Simulation summary

[PBEsol] GaAl2P2Sb [P3m1], under uniaxial strain of +3% in the [0001] direction: volume = 23.4 Å³ per atom
[PET-OMAD-S (machine-learned potential)] barium tritelluride [P-421m]: volume = 33.1 Å³ per atom
[MACE-MPA-0 (machine-learned potential)] Ni3Sc2S2 [R-3m]: volume = 15.1 Å³ per atom
[r²SCAN] NiAs-type scandium monotelluride: volume = 25.7 Å³ per atom